First-principles data

Q: What does r2SCAN ΔSCF on r2SCAN+rVV10 geometries give for a C atom (in C6H15O3Si; bonded to 3 H and C; one of 3 alike) of the adsorbed product of the step O-H* + Si(OEt)4 → O-Si(OEt)3* + EtOH on hydroxylated monoclinic HfO2(-111), with 2.3 terminal OH and 2.3 bridging OH per nm² (coverage 0.76 per nm²) (remark: its lab check passed, but had no case like this; the product may have lower forms)?
A: The C 1s core ionization energy (relative to the vacuum level of the surface with no adsorbate, calibrated using one experimental peak) is 289.71 eV.

Q: What does r2SCAN ΔSCF on r2SCAN+rVV10 geometries give for a C atom (in C4H10O2Si; bonded to 2 H, O and C; one of 2 alike) of the adsorbed product of the step O-H* + O-Si(OEt)3* → (O)2Si(OEt)2* + EtOH (earlier: Si(OEt)4 binds at O-H and loses OEt as EtOH) on amorphous SiO2 with a surface OH density of 4.1 nm⁻² (coverage 0.69 × 10¹⁴ cm⁻²) (remark: its lab check passed, but had no case like this; one small patch, and a learned potential made the glass; the surface is metastable, as it has a lower form; the product may have lower forms)?
A: The C 1s core ionization energy (relative to the vacuum level of the surface with no adsorbate, calibrated using one experimental peak) is 292.22 eV.

Task: estimate the r2SCAN ΔSCF on r2SCAN+rVV10 geometries result for a C atom (in C3H9Si; bonded to 3 H and Si; one of 3 alike) of reacted SiMe3Cl (split into C3H9Si (on O) and Cl (on Zn)) on hydroxylated w-ZnO(0001) with a bridging OH coverage of 5.6 nm⁻² (coverage 0.92 × 10¹⁴ cm⁻²) (remark: its lab check passed, but had no case like this; the slab has an unscreened polarization field; the slab's own field lowers the top's lines by roughly 0.2 eV against the substrate's; other products may be lower).
Answer: C 1s core ionization energy (relative to the vacuum level of the surface with no adsorbate, calibrated using one experimental peak) 287.34 eV

Task: estimate the RPBE ΔSCF on r2SCAN+rVV10 geometries result for a C atom (bonded to 2 H and 2 C; one of 2 alike) of intact adsorbed BuSH on bare Ru(0001) surface (coverage 0.99 × 10¹⁴ cm⁻²) (remark: its lab check passed, but had no case like this; at best metastable, as a reacted form is lower; the hole is probably overscreened in this small cell).
Answer: C 1s core-electron binding energy (CEBE) from EF on a scale anchored to one measured line 284.95 eV

Q: What does PBEsol ΔSCF on r2SCAN+rVV10 geometries give for a C atom (bonded to 3 H and C) of intact adsorbed EtOH on amorphous InGaZnO4 with a surface OH density of 6.9 nm⁻² (coverage 0.86 × 10¹⁴ cm⁻²) (remark: its lab check passed, but had no case like this; one small patch, and a learned potential made the glass; the surface is metastable, as it has a lower form)?
A: The C 1s core ionization energy (relative to the vacuum level of the surface with no adsorbate, calibrated using one experimental peak) is 289.81 eV.

Q: What does PBEsol ΔSCF on r2SCAN+rVV10 geometries give for a C atom (in C4H10Ga; bonded to 2 H, C and Ga) of reacted GaEt3 (split into C4H10Ga (on W) and C2H5 (on W)) on bare W(110) surface (coverage 0.88 × 10¹⁴ cm⁻²) (remark: its lab check passed, but had no case like this; other products may be lower)?
A: The C 1s core-electron binding energy (CEBE) from EF on a scale anchored to one measured line is 283.75 eV.

Task: estimate the PBEsol ΔSCF on r2SCAN+rVV10 geometries result for a C atom (bonded to O and S, and to Ir of the surface) of intact adsorbed COS on (111) surface of iridium with 25% of its fcc hollows occupied by oxygen in a 2×2 superstructure (coverage 0.98 × 10¹⁴ cm⁻²) (remark: its lab check passed, but had no case like this; at best metastable, as a reacted form is lower).
Answer: C 1s core-electron binding energy (CEBE) from EF on a scale anchored to one measured line 285.69 eV

Q: What does PBEsol ΔSCF on r2SCAN+rVV10 geometries give for a C atom (bonded to 3 H and N; one of 3 alike) of intact adsorbed NMe3 on clean (110)-oriented NiAl surface (coverage 1.08 × 10¹⁴ cm⁻²) (remark: its lab check passed, but had no case like this; the hole is probably overscreened in this small cell)?
A: The C 1s core-electron binding energy (CEBE) from EF on a scale anchored to one measured line is 285.94 eV.